Simulation summary

| compound | symmetry | system | theory | remark | result |
|---|---|---|---|---|---|
| HgGeSb₂ | R3m | (112̄0) surface, 6.7 Å film | r2SCAN | - | computed band gap 0.00 eV |
| In3AsSb2 | P3m1 | (11-20) surface, 4.5 Å film | PBEsol | - | computed band gap 1.17 eV |
| InGaAlP₃ | Cm | - | PBE | - | volume 22.6 Å³ per atom |
| BaSrO2 | P4/mmm | (110) surface, 5.4 Å film | PBE | - | computed band gap 1.64 eV |
| YNbO₄ | P2₁ | (100) surface, 5.1 Å film | PBEsol | - | mean distance to the nearest neighbour 1.963 Å; distance between the film's outermost nuclei 4.285 Å; shortest distance between two atoms 1.811 Å |
| IrSbTe | Pca21 | (100) surface, 6.4 Å film | HSE06@PBE | - | computed band gap 0.78 eV |
| Zr₃TaSe₈ | P2/m | nanosheet, 1 layer | PBE+D3(BJ) | - | mean distance to the nearest neighbour 2.646 Å; height between the outermost atoms 3.280 Å; lattice constant a 3.662 Å; lattice constant b 12.71 Å |
| ordered SrZr₀.₅Ti₀.₅O₃ | I4/m | (100) surface, 5.6 Å film | LDA+U | - | electron affinity 1.41 eV |
| CrMnTe₂ | P3̄m1 | (112̄0) surface, 4.2 Å film | PBE | - | surface energy 0.30 J/m² |
| ordered PdPtBr₃.₅Cl₀.₅ | - | nanosheet | PBEsol | doubtful | ionization potential 5.95 eV |
| Co₃Pd | Imm2 | - | SevenNet-l3i5 (machine-learned potential) | - | energy of formation 0.06 eV per atom |
| ordered Zr₀.₅Ti₀.₅N | R3̄m | Pb-for-Ti substitution, 1 in 7 | PBEsol | - | substitution energy 7.98 eV |